{"compound": "Sn4PbHgSe6", "space_group": "C2/m", "method": "BEEF-vdW", "density of states within about 0.4 eV of the Fermi level [states/eV per atom]": 0.250}
{"compound": "Ti13Mo13Si2C24", "space_group": "R3", "system": "close pair", "method": "HISS", "remark": "doubtful: the cells may differ in a second way, such as a distortion that only some of them made, so their differences needn't come from the stated change", "density of states within about 0.4 eV of the Fermi level [states/eV per atom]": 0.062}
{"compound": "YPd5Al2", "space_group": "Fmmm", "method": "DFT-PBEsol", "remark": "doubtful", "density of states within about 0.4 eV of the Fermi level [states/eV per atom]": 0.262}
{"compound": "Mo3ReS6Se2", "space_group": "Pmm2", "method": "DFT (LDA)", "density of states within about 0.4 eV of the Fermi level [states/eV per atom]": 0.295}